{"formula": "SrAg2Te2", "sg": "P-3m1", "case": "(10-11) surface, 14.2 Å film", "xc": "HISS", "remark": "doubtful: it includes the strain energy of another functional's geometry", "surface energy per unit area [J/m^2]": 0.22}